Relaxed structures from a DFT study of these cases:
- an O vacancy with added H and OH near the interface of SiO2 on the polar faces of 4H-SiC
- an O vacancy near the interface of SiO2 on the polar faces of 4H-SiC

They can include metastable forms and reference structures, such as a clean host or a free molecule. Learned potentials proposed many of the starting structures, and made any amorphous part.

A periodic cell (C91H10O63Si120, charge +1, net moment 1 μB), relaxed in r2SCAN:
284
Lattice="11.0972 0 0 -0.4268 11.089 0 -0.8096 0.6209 25.9901" pbc="T T T"
C 4.064 4.627 0.499
C 4.931 1.626 0.636
C 3.172 7.62 0.621
C 7.959 1.035 0.727
C 0.973 5.295 0.72
C 6.159 6.857 0.695
C 8.278 9.018 0.701
C 2.316 10.553 0.749
C 10.85 0.103 0.758
C 1.885 2.376 0.75
C 10.011 3.045 0.776
C 7.032 3.884 0.771
C 9.183 6.059 0.81
C 0.183 8.282 0.796
C 5.302 9.808 0.778
Si 3.625 2.891 1.223
Si 2.755 5.847 1.16
Si 6.595 2.169 1.338
Si 5.739 5.124 1.288
Si 7.854 7.313 1.348
Si 4.878 8.078 1.326
Si 1.895 8.811 1.333
Si 7.032 10.314 1.261
Si 1.458 0.655 1.369
Si 0.604 3.573 1.373
Si 8.736 4.31 1.383
Si -0.225 6.578 1.427
Si 9.984 9.492 1.372
Si 4.032 11.036 1.352
Si 9.632 1.358 1.484
C 2.75 5.838 3.119
C 6.592 2.147 3.227
C 3.619 2.894 3.154
C 5.728 5.107 3.19
C 7.875 7.312 3.23
C 4.878 8.066 3.211
C 1.904 8.799 3.224
C 7.033 10.306 3.185
C 4.033 11.031 3.232
C 1.467 0.664 3.251
C 9.6 1.384 3.321
C 0.616 3.605 3.254
C 8.734 4.351 3.258
C -0.223 6.566 3.282
C 9.999 9.515 3.254
Si 6.17 0.425 3.849
Si 3.183 1.175 3.843
Si 5.308 3.382 3.832
Si 2.338 4.121 3.81
Si 7.437 5.589 3.849
Si 4.448 6.335 3.815
Si 1.495 7.066 3.843
Si 6.592 8.565 3.828
Si 0.208 1.892 3.909
Si 8.296 2.628 3.881
Si 10.443 4.839 3.884
Si 9.581 7.798 3.881
Si 3.606 9.301 3.852
Si 0.619 10.022 3.868
Si 8.725 10.748 3.888
C 6.168 0.417 5.747
C 3.183 1.171 5.749
C 5.31 3.379 5.738
C 2.337 4.123 5.728
C 7.441 5.592 5.745
C 4.453 6.338 5.725
C 1.489 7.069 5.745
C 6.591 8.559 5.733
C 3.607 9.299 5.749
C 0.199 1.895 5.787
C 8.294 2.63 5.766
C 10.439 4.846 5.767
C 9.583 7.803 5.766
C 0.621 10.027 5.765
C 8.723 10.755 5.772
Si 1.482 0.668 6.387
Si 9.578 1.398 6.379
Si 6.583 2.139 6.37
Si 3.608 2.893 6.373
Si 0.633 3.626 6.376
Si 8.725 4.359 6.369
Si 5.729 5.107 6.356
Si 2.76 5.841 6.373
Si -0.223 6.574 6.371
Si 7.867 7.321 6.362
Si 4.883 8.063 6.359
Si 1.907 8.796 6.376
Si 10.009 9.53 6.382
Si 7.013 10.275 6.38
Si 4.035 11.022 6.372
C 5.73 5.11 8.249
C 7.867 7.327 8.249
C 1.481 0.674 8.28
C 9.577 1.4 8.259
C 6.578 2.135 8.263
C 3.606 2.89 8.278
C 0.632 3.629 8.263
C 8.728 4.357 8.252
C 2.758 5.841 8.277
C -0.223 6.578 8.258
C 4.884 8.064 8.26
C 1.906 8.797 8.27
C 10.01 9.537 8.267
C 7.01 10.278 8.273
C 4.031 11.018 8.273
Si 7.872 0.915 8.893
Si 4.87 1.651 8.913
Si 1.901 2.406 8.915
Si 10.025 3.121 8.868
Si 7.004 3.867 8.851
Si 4.035 4.612 8.91
Si 1.052 5.346 8.906
Si 9.155 6.095 8.855
Si 6.161 6.834 8.881
Si 3.186 7.567 8.906
Si 0.196 8.304 8.884
Si 8.297 9.051 8.886
Si 5.305 9.784 8.905
Si 2.329 10.524 8.9
Si -0.66 11.266 8.883
C 6.998 3.859 10.721
C 9.151 6.089 10.73
C 7.873 0.918 10.802
C 4.857 1.647 10.838
C 1.893 2.421 10.83
C 10.03 3.11 10.752
C 4.044 4.616 10.829
C 1.052 5.346 10.818
C 6.163 6.84 10.781
C 3.189 7.571 10.82
C 0.193 8.304 10.773
C 8.296 9.059 10.784
C 5.302 9.785 10.823
C 2.322 10.527 10.799
C -0.658 11.273 10.769
Si 8.722 4.337 11.261
Si 1.468 0.683 11.397
Si 9.597 1.403 11.413
Si 6.581 2.153 11.383
Si 5.778 5.111 11.393
Si -0.248 6.576 11.379
Si 7.878 7.32 11.371
Si 1.892 8.803 11.411
Si 10.018 9.551 11.373
Si 7.013 10.284 11.418
Si 3.589 2.907 11.476
Si 0.592 3.636 11.47
Si 2.762 5.848 11.452
Si 4.894 8.06 11.46
Si 4.011 10.998 11.458
C 8.71 4.284 13.055
C 7.902 7.331 13.243
C 10.025 9.569 13.245
C 1.472 0.694 13.26
C 9.602 1.393 13.345
C 6.567 2.148 13.283
C 5.835 5.12 13.289
C -0.266 6.577 13.254
C 1.878 8.808 13.293
C 7.005 10.293 13.345
C 3.581 2.934 13.445
C 0.547 3.653 13.446
C 2.778 5.867 13.365
C 4.913 8.057 13.419
C 4.003 10.976 13.422
Si 8.308 2.655 13.837
Si 9.607 7.841 13.825
Si 6.14 0.439 13.861
Si 5.344 3.442 13.877
Si 10.227 4.911 13.922
Si 7.656 5.567 13.87
Si 4.541 6.301 13.932
Si 1.42 7.089 13.89
Si 0.619 10.058 13.881
Si 8.744 10.765 13.906
Si 3.144 1.165 13.958
Si 0.21 1.882 13.986
Si 2.24 4.203 14.044
Si 6.657 8.534 13.958
Si 3.545 9.205 14.041
H 8.316 2.77 15.315
C 8.938 5.337 15.297
H 1.246 7.147 15.339
O 9.574 8.016 15.456
O 0.68 10.219 15.528
O 8.714 10.555 15.549
O 5.993 0.887 15.61
O 2.95 1.058 15.596
H 5.84 1.885 15.597
O 5.541 3.533 15.554
O 4.793 6.092 15.559
O 7.003 8.567 15.589
O 0.405 1.65 15.65
O 1.988 4.461 15.663
O 3.341 8.935 15.668
Si 8.5 9.037 16.122
Si 1.523 0.552 16.226
H 8.955 5.48 16.37
Si 5.188 4.838 16.512
H 10.379 1.76 17.088
Si 2.403 5.095 17.1
O 2.463 6.71 17.086
Si 3.056 8.219 17.118
Si 6.221 0.754 17.307
O 3.877 4.478 17.381
O 7.413 1.797 17.453
O 6.284 5.194 17.633
O 6.069 10.311 17.646
O 8.772 8.976 17.689
O 4.507 8.144 17.823
O 1.24 11.494 17.824
O 4.865 1.383 17.9
O 10.005 1.516 17.948
O 2.051 9.072 18.054
O 1.498 4.574 18.332
Si 8.641 2.173 18.455
O 8.761 3.79 18.552
Si 5.588 9.042 18.585
O 8.971 6.498 18.716
Si 8.412 8.009 18.933
Si 1.481 10.309 18.939
O 6.792 8.06 18.995
Si 5.877 5.034 19.241
Si 4.505 2.228 19.265
O 2.942 2.593 19.31
O 5.455 3.492 19.455
Si 8.709 5.1 19.515
Si 1.843 3.713 19.677
H 4.826 5.957 19.654
O 0.069 10.036 19.659
O 8.186 1.446 19.823
O 4.965 9.704 19.894
O 7.215 5.25 20.121
O 2.542 10.617 20.149
O 0.475 3.028 20.207
O 9.031 8.637 20.268
O 4.895 1.225 20.453
O 9.775 4.902 20.701
Si 4.073 10.769 20.701
Si -0.997 9.711 20.835
O 2.421 4.654 20.887
Si 8.68 1.169 21.336
Si -0.539 3.628 21.34
O 9.286 11.009 21.352
O 9.5 2.501 21.768
O 1.053 6.701 21.758
O -0.224 9.022 22.073
O 7.349 0.908 22.233
Si 1.653 5.256 22.194
O 4.559 10.577 22.231
O 0.412 4.228 22.524
Si 0.195 7.637 22.767
Si 5.62 11.489 23.086
O 9.962 6.798 23.202
O 2.544 5.516 23.514
O 5.185 1.535 23.806
O 8.837 4.455 24.09
O 1.144 7.917 24.051
O 4.12 3.693 24.214
O 9.76 2.022 24.317
O 5.091 5.984 24.308
O 3.939 8.175 24.264
O 6.68 8.242 24.27
O 2.392 10.116 24.326
O 8.709 10.366 24.328
O 6.162 10.65 24.338
O -0.003 11.226 24.325
O 2.606 1.587 24.362
Si 9.588 5.874 24.47
Si 3.692 5.169 24.609
Si 4.066 2.196 24.741
Si 5.325 7.508 24.817
Si 2.447 8.56 24.764
Si 7.322 9.658 24.842
Si 1.496 11.315 24.898
Si 9.632 11.616 24.886
Si 8.793 3.118 25.039
O 7.433 2.143 25.316
O -0.093 5.663 25.279
O 8.543 6.757 25.35
H 0.993 3.009 25.645
H 6.256 4.494 25.667
H -0.648 8.857 25.69
H 4.458 10.438 25.676

A periodic cell (C91H10O63Si120, charge +1, net moment 1 μB), relaxed in r2SCAN:
284
Lattice="11.0972 0 0 -0.4268 11.089 0 -0.8096 0.6209 25.9901" pbc="T T T"
C 4.052 4.631 0.514
C 3.161 7.622 0.634
C 7.949 1.038 0.741
C 4.923 1.63 0.65
C 0.961 5.299 0.733
C 6.148 6.859 0.707
C 8.267 9.023 0.711
C 10.84 0.109 0.768
C 1.876 2.379 0.764
C 10.002 3.049 0.789
C 7.022 3.887 0.785
C 9.172 6.063 0.823
C 0.173 8.285 0.81
C 5.293 9.811 0.79
C 2.307 10.557 0.763
Si 3.616 2.894 1.238
Si 2.744 5.85 1.175
Si 5.729 5.127 1.302
Si 4.868 8.081 1.339
Si 1.885 8.815 1.347
Si 7.023 10.318 1.275
Si 1.448 0.659 1.382
Si 6.585 2.172 1.353
Si 0.594 3.576 1.387
Si 8.727 4.314 1.397
Si -0.236 6.582 1.442
Si 7.843 7.317 1.36
Si 9.973 9.496 1.383
Si 4.023 11.039 1.365
Si 9.622 1.362 1.498
C 2.74 5.839 3.135
C 6.583 2.148 3.243
C 3.61 2.895 3.17
C 5.719 5.108 3.205
C 7.865 7.314 3.244
C 4.869 8.067 3.226
C 1.895 8.801 3.239
C 7.023 10.308 3.2
C 4.025 11.032 3.247
C 1.457 0.666 3.265
C 9.59 1.386 3.336
C 0.607 3.606 3.269
C 8.725 4.353 3.272
C -0.233 6.567 3.297
C 9.989 9.517 3.267
Si 5.299 3.384 3.849
Si 2.328 4.122 3.826
Si 4.439 6.336 3.831
Si 6.582 8.566 3.843
Si 6.161 0.427 3.865
Si 3.174 1.176 3.858
Si 0.199 1.893 3.924
Si 8.287 2.63 3.897
Si 10.433 4.84 3.9
Si 7.428 5.59 3.864
Si 1.485 7.067 3.858
Si 9.571 7.8 3.895
Si 3.597 9.302 3.867
Si 0.609 10.023 3.882
Si 8.716 10.749 3.902
C 2.328 4.121 5.745
C 4.444 6.336 5.742
C 6.583 8.559 5.749
C 6.16 0.417 5.763
C 3.174 1.171 5.765
C 0.189 1.895 5.803
C 8.286 2.63 5.783
C 5.301 3.378 5.755
C 10.429 4.845 5.784
C 7.432 5.591 5.762
C 1.48 7.067 5.76
C 9.574 7.802 5.781
C 3.598 9.299 5.765
C 0.612 10.027 5.779
C 8.714 10.756 5.787
Si 1.472 0.667 6.402
Si 9.569 1.397 6.396
Si 6.575 2.139 6.389
Si 3.6 2.891 6.391
Si 0.624 3.625 6.393
Si 8.716 4.357 6.389
Si 5.721 5.105 6.375
Si 2.752 5.839 6.389
Si -0.232 6.572 6.387
Si 7.858 7.32 6.379
Si 4.875 8.062 6.375
Si 1.898 8.794 6.389
Si 10 9.529 6.397
Si 7.005 10.275 6.396
Si 4.027 11.022 6.388
C 1.472 0.673 8.296
C 9.568 1.399 8.278
C 6.571 2.133 8.283
C 3.599 2.888 8.297
C 0.624 3.626 8.282
C 8.718 4.354 8.274
C 5.723 5.105 8.27
C 2.75 5.838 8.294
C -0.232 6.575 8.274
C 7.858 7.324 8.267
C 4.876 8.06 8.275
C 1.897 8.794 8.283
C 10.001 9.535 8.282
C 7.003 10.278 8.291
C 4.024 11.018 8.29
Si 7.863 0.914 8.916
Si 4.865 1.65 8.934
Si 1.894 2.405 8.933
Si 10.017 3.118 8.889
Si 6.995 3.861 8.879
Si 4.028 4.609 8.931
Si 1.044 5.343 8.924
Si 9.146 6.091 8.874
Si 6.153 6.829 8.902
Si 3.177 7.563 8.921
Si 0.186 8.301 8.899
Si 8.288 9.048 8.903
Si 5.299 9.78 8.918
Si 2.319 10.52 8.91
Si -0.67 11.264 8.899
C 9.141 6.084 10.75
C 7.866 0.916 10.831
C 10.024 3.106 10.774
C 6.988 3.848 10.755
C 1.045 5.343 10.836
C 6.155 6.831 10.803
C 3.181 7.567 10.834
C 0.182 8.3 10.787
C 8.288 9.054 10.802
C 5.297 9.779 10.832
C 2.311 10.521 10.804
C -0.668 11.268 10.786
C 4.854 1.645 10.863
C 1.89 2.418 10.851
C 4.037 4.613 10.85
Si 8.714 4.331 11.287
Si 1.46 0.677 11.403
Si 9.592 1.4 11.438
Si 6.574 2.144 11.434
Si 5.769 5.102 11.429
Si -0.258 6.571 11.396
Si 7.869 7.314 11.392
Si 1.883 8.797 11.419
Si 10.009 9.546 11.39
Si 7.005 10.279 11.437
Si 3.588 2.907 11.502
Si 0.587 3.634 11.49
Si 2.755 5.844 11.471
Si 4.888 8.055 11.472
Si 4.002 10.99 11.455
C 8.702 4.276 13.079
C 1.462 0.684 13.268
C 5.823 5.104 13.325
C -0.275 6.572 13.271
C 7.891 7.324 13.264
C 1.866 8.8 13.3
C 10.014 9.562 13.262
C 9.604 1.389 13.375
C 6.564 2.128 13.362
C 2.773 5.863 13.383
C 4.905 8.053 13.426
C 6.996 10.285 13.362
C 3.986 10.965 13.392
C 3.58 2.928 13.478
C 0.545 3.653 13.467
Si 9.596 7.834 13.845
Si 6.115 0.412 13.887
Si 3.136 1.157 13.917
Si 8.311 2.65 13.88
Si 10.219 4.907 13.943
Si 7.644 5.557 13.895
Si 1.411 7.082 13.905
Si 0.609 10.047 13.89
Si 8.735 10.76 13.925
Si 0.217 1.882 14
Si 5.35 3.424 13.979
Si 4.536 6.3 13.956
Si 6.646 8.528 13.975
Si 3.533 9.195 14.037
Si 2.239 4.203 14.071
H 8.364 2.794 15.35
C 8.933 5.339 15.317
H 1.238 7.149 15.353
O 9.56 8.016 15.475
O 0.68 10.213 15.54
O 3.032 0.967 15.586
O 5.523 3.611 15.62
O 4.77 6.155 15.589
O 6.985 8.573 15.609
O 8.702 10.553 15.568
O 5.714 0.525 15.663
H 4.71 0.601 15.728
O 0.488 1.664 15.66
O 1.996 4.47 15.69
O 3.33 8.959 15.672
Si 8.483 9.034 16.141
Si 1.561 0.53 16.233
H 8.953 5.494 16.388
Si 5.176 4.903 16.549
H 10.425 1.792 17.102
Si 2.393 5.121 17.128
O 2.44 6.739 17.107
Si 3.069 8.234 17.127
Si 6.215 0.752 17.296
O 7.448 1.749 17.316
O 3.872 4.543 17.436
O 6.263 5.271 17.68
O 8.745 8.969 17.709
O 4.531 8.167 17.806
O 6.098 10.358 17.814
O 1.272 11.503 17.83
O 4.871 1.419 17.877
O 10.017 1.531 17.939
O 2.082 9.096 18.077
Si 8.618 2.159 18.391
O 1.485 4.58 18.351
O 8.704 3.778 18.502
Si 5.58 9.039 18.648
O 8.949 6.479 18.689
Si 8.398 7.987 18.944
Si 1.483 10.319 18.959
O 6.782 8.051 19.054
Si 4.521 2.234 19.262
O 2.961 2.604 19.322
Si 5.873 5.049 19.281
O 5.474 3.493 19.461
Si 8.697 5.077 19.485
O 0.058 10.037 19.648
Si 1.849 3.712 19.688
H 4.822 5.947 19.746
O 8.146 1.444 19.765
O 4.883 9.613 19.963
O 7.227 5.239 20.144
O 0.497 2.994 20.214
O 2.511 10.648 20.186
O 9.056 8.588 20.273
O 4.925 1.191 20.413
O 9.793 4.87 20.64
Si 4.051 10.759 20.722
Si 10.09 9.7 20.824
O 2.409 4.656 20.903
Si 8.646 1.162 21.283
Si -0.542 3.605 21.317
O 9.242 10.992 21.3
O 9.481 2.483 21.727
O 1.033 6.702 21.769
O -0.231 9.036 22.076
O 7.325 0.911 22.2
Si 1.628 5.254 22.204
O 4.526 10.608 22.258
O 0.383 4.222 22.514
Si 0.18 7.647 22.774
Si 5.613 11.507 23.089
O 9.947 6.809 23.213
O 2.513 5.51 23.531
O 5.194 1.561 23.82
O 8.824 4.462 24.103
O 1.129 7.924 24.059
O 4.103 3.7 24.228
O 9.746 2.028 24.319
O 5.07 5.99 24.318
O 3.925 8.181 24.276
O 6.664 8.251 24.283
O 2.379 10.118 24.34
O 8.704 10.368 24.338
O 6.164 10.665 24.335
O -0.011 11.24 24.336
O 2.606 1.587 24.373
Si 9.575 5.882 24.481
Si 3.671 5.174 24.621
Si 4.063 2.203 24.755
Si 5.311 7.513 24.829
Si 2.433 8.563 24.777
Si 7.313 9.666 24.85
Si 1.488 11.32 24.91
Si 9.622 11.624 24.893
Si 8.784 3.123 25.051
O 7.428 2.145 25.331
O -0.106 5.671 25.291
O 8.53 6.764 25.363
H 0.984 3.012 25.659
H 6.245 4.497 25.681
H -0.658 8.859 25.704
H 4.45 10.441 25.687

A periodic cell (C91H10O63Si120, charge +1, net moment 1 μB), relaxed in r2SCAN:
284
Lattice="11.0972 0 0 -0.4268 11.089 0 -0.8096 0.6209 25.9901" pbc="T T T"
C 4.065 4.63 0.5
C 4.937 1.629 0.637
C 3.174 7.622 0.621
C 7.963 1.038 0.728
C 0.974 5.298 0.719
C 6.161 6.859 0.693
C 8.281 9.022 0.697
C 2.32 10.556 0.749
C 10.853 0.108 0.753
C 1.889 2.378 0.751
C 10.016 3.048 0.774
C 7.035 3.886 0.771
C 9.185 6.062 0.81
C 0.186 8.285 0.796
C 5.307 9.81 0.775
Si 3.629 2.893 1.224
Si 2.757 5.849 1.161
Si 6.599 2.171 1.34
Si 5.742 5.126 1.288
Si 7.856 7.316 1.346
Si 4.881 8.08 1.326
Si 1.899 8.814 1.334
Si 7.037 10.317 1.261
Si 1.462 0.658 1.369
Si 0.608 3.575 1.373
Si 8.74 4.313 1.383
Si -0.223 6.581 1.427
Si 9.987 9.495 1.369
Si 4.037 11.038 1.351
Si 9.636 1.361 1.484
C 2.753 5.838 3.12
C 6.597 2.147 3.23
C 3.623 2.894 3.156
C 5.731 5.107 3.191
C 7.878 7.314 3.23
C 4.882 8.067 3.212
C 1.908 8.8 3.224
C 7.037 10.307 3.186
C 4.038 11.031 3.233
C 1.471 0.664 3.252
C 9.604 1.384 3.322
C 0.621 3.605 3.255
C 8.738 4.351 3.259
C -0.22 6.566 3.283
C 10.003 9.516 3.253
Si 3.188 1.174 3.845
Si 5.312 3.382 3.835
Si 2.342 4.12 3.813
Si 7.441 5.589 3.85
Si 4.451 6.335 3.817
Si 1.498 7.066 3.843
Si 6.595 8.566 3.83
Si 6.174 0.425 3.852
Si 0.212 1.891 3.911
Si 8.301 2.628 3.884
Si 10.447 4.838 3.885
Si 9.584 7.798 3.88
Si 3.61 9.302 3.854
Si 0.622 10.022 3.869
Si 8.729 10.747 3.889
C 6.174 0.415 5.75
C 5.315 3.376 5.742
C 2.343 4.119 5.732
C 7.444 5.591 5.747
C 4.456 6.337 5.726
C 1.493 7.067 5.744
C 6.595 8.561 5.736
C 3.188 1.169 5.752
C 0.202 1.892 5.79
C 8.299 2.627 5.77
C 10.443 4.843 5.769
C 9.587 7.801 5.766
C 3.611 9.3 5.753
C 0.626 10.025 5.766
C 8.728 10.752 5.775
Si 1.487 0.664 6.39
Si 9.581 1.393 6.385
Si 6.588 2.136 6.375
Si 3.614 2.888 6.38
Si 0.638 3.623 6.378
Si 8.728 4.356 6.373
Si 5.732 5.105 6.358
Si 2.763 5.838 6.375
Si -0.217 6.571 6.369
Si 7.87 7.321 6.362
Si 4.887 8.063 6.361
Si 1.91 8.793 6.377
Si 10.014 9.525 6.385
Si 7.019 10.276 6.386
Si 4.041 11.023 6.379
C 7.869 7.328 8.248
C 1.487 0.667 8.283
C 9.581 1.39 8.268
C 6.584 2.13 8.268
C 3.613 2.883 8.288
C 0.639 3.623 8.265
C 8.729 4.352 8.259
C 5.729 5.107 8.251
C 2.758 5.837 8.279
C -0.217 6.572 8.254
C 4.889 8.062 8.262
C 1.91 8.791 8.272
C 10.017 9.527 8.271
C 7.018 10.282 8.284
C 4.041 11.02 8.284
Si 9.16 6.098 8.848
Si 7.874 0.92 8.917
Si 4.886 1.653 8.936
Si 1.907 2.399 8.919
Si 10.032 3.11 8.867
Si 6.998 3.859 8.854
Si 4.033 4.608 8.913
Si 1.053 5.34 8.911
Si 6.164 6.83 8.883
Si 3.191 7.561 8.906
Si 0.202 8.292 8.889
Si 8.302 9.05 8.892
Si 5.315 9.781 8.91
Si 2.338 10.517 8.899
Si -0.652 11.255 8.888
C 10.035 3.094 10.747
C 6.981 3.857 10.72
C 9.152 6.094 10.715
C 7.877 0.931 10.844
C 1.898 2.408 10.836
C 4.032 4.612 10.828
C 1.048 5.334 10.828
C 6.164 6.836 10.783
C 3.196 7.561 10.819
C 0.202 8.279 10.783
C 8.302 9.059 10.792
C 5.318 9.783 10.824
C 2.34 10.514 10.793
C -0.645 11.251 10.774
C 4.884 1.656 10.879
Si 8.714 4.33 11.204
Si 1.486 0.663 11.387
Si 9.614 1.391 11.427
Si 5.758 5.106 11.396
Si -0.259 6.55 11.401
Si 7.878 7.319 11.368
Si 1.903 8.79 11.407
Si 10.032 9.525 11.379
Si 7.022 10.29 11.437
Si 6.61 2.184 11.481
Si 3.59 2.907 11.489
Si 0.588 3.621 11.473
Si 2.757 5.842 11.457
Si 4.9 8.06 11.456
Si 4.032 10.996 11.453
C 8.674 4.337 12.953
C 7.888 7.352 13.249
C 1.529 0.649 13.251
C 9.787 1.221 13.321
C 5.784 5.123 13.282
C -0.288 6.522 13.303
C 1.892 8.786 13.288
C 10.059 9.491 13.254
C 6.557 2.23 13.442
C 2.762 5.861 13.372
C 4.913 8.065 13.409
C 7.024 10.309 13.366
C 4.041 10.98 13.388
C 3.539 2.937 13.467
C 0.52 3.625 13.452
Si 7.588 5.595 13.8
Si 9.603 7.795 13.848
Si 6.165 0.467 13.914
Si 3.177 1.146 13.907
H 9.072 1.838 13.932
Si 10.145 4.838 13.912
Si 4.522 6.319 13.938
Si 1.409 7.072 13.904
Si 0.643 10.023 13.88
Si 8.795 10.673 13.91
Si 0.305 1.838 13.979
Si 5.275 3.46 13.965
Si 6.645 8.552 13.969
Si 3.557 9.206 14.026
Si 2.205 4.208 14.062
Si 8.089 3.215 14.308
C 8.581 4.849 15.27
H 1.249 7.169 15.351
O 9.53 7.931 15.48
O 0.709 10.199 15.53
O 3.075 0.945 15.579
O 0.545 1.655 15.645
O 5.459 3.643 15.61
O 4.763 6.186 15.573
O 6.978 8.574 15.604
O 8.755 10.498 15.554
O 5.733 0.518 15.675
H 4.725 0.585 15.734
O 1.976 4.487 15.683
O 3.349 8.969 15.661
Si 8.489 8.992 16.138
Si 1.6 0.514 16.225
H 8.548 5.042 16.337
Si 5.152 4.94 16.546
H 10.46 1.802 17.087
Si 2.373 5.142 17.12
O 2.435 6.759 17.1
Si 3.086 8.245 17.116
Si 6.244 0.759 17.295
O 7.481 1.761 17.268
O 3.855 4.581 17.439
O 6.25 5.287 17.673
O 8.75 8.955 17.705
O 4.552 8.178 17.791
O 6.134 10.37 17.822
O 1.295 11.502 17.823
O 4.905 1.428 17.883
O 10.043 1.54 17.919
O 2.108 9.105 18.075
O 1.469 4.594 18.343
Si 8.64 2.161 18.366
O 8.713 3.777 18.499
Si 5.595 9.051 18.643
O 8.95 6.474 18.68
Si 8.404 7.98 18.944
Si 1.495 10.32 18.955
O 6.788 8.057 19.064
Si 4.525 2.244 19.258
O 2.962 2.614 19.289
Si 5.873 5.063 19.278
O 5.47 3.508 19.458
Si 8.703 5.077 19.48
O 0.065 10.032 19.631
O 8.157 1.434 19.732
Si 1.849 3.716 19.67
H 4.83 5.965 19.751
O 4.881 9.633 19.945
O 7.232 5.24 20.136
O 0.502 2.993 20.2
O 2.509 10.654 20.192
O 9.07 8.578 20.27
O 4.911 1.209 20.42
O 9.799 4.871 20.635
Si 4.051 10.77 20.719
Si -0.995 9.696 20.812
O 2.415 4.653 20.888
Si 8.652 1.157 21.257
Si -0.536 3.602 21.305
O 9.25 10.989 21.28
O 9.483 2.48 21.704
O 1.042 6.699 21.757
O -0.215 9.038 22.065
O 7.331 0.907 22.172
Si 1.637 5.251 22.192
O 4.536 10.606 22.25
O 0.392 4.217 22.502
Si 0.193 7.646 22.762
Si 5.625 11.507 23.074
O 9.959 6.81 23.2
O 2.524 5.506 23.516
O 5.211 1.562 23.806
O 1.143 7.922 24.046
O 8.837 4.461 24.088
O 4.117 3.699 24.214
O 9.758 2.028 24.302
O 5.081 5.99 24.303
O 3.938 8.181 24.262
O 6.676 8.252 24.268
O 2.391 10.117 24.326
O 8.72 10.367 24.324
O 6.182 10.668 24.319
O 0.003 11.242 24.321
O 2.622 1.585 24.358
Si 9.587 5.882 24.468
Si 3.684 5.173 24.607
Si 4.078 2.203 24.741
Si 5.323 7.512 24.815
Si 2.446 8.563 24.763
Si 7.327 9.665 24.836
Si 1.502 11.32 24.897
Si 9.636 11.624 24.879
Si 8.798 3.122 25.037
O 7.441 2.145 25.318
O -0.094 5.67 25.277
O 8.541 6.762 25.35
H 0.998 3.011 25.645
H 6.258 4.496 25.667
H -0.644 8.859 25.69
H 4.464 10.441 25.673
